Calculated properties

formula  symmetry  case  functional  work function [eV]
(11-20)-oriented VTiCN surface  R3m  4.4 Å thick film  PBE  3.9